Computed values

Compound  Symmetry  Functional  Remark  Maximum zone-center phonon frequency (no LO-TO splitting) [cm-1]
NaAlS2  R-3m, No. 166  PBEsol+U  without LO-TO splitting  437